Formula, Space group, Functional, Electron effective mass [m_e]
Sr2Li4AsPH2, Amm2, HSE06, 0.75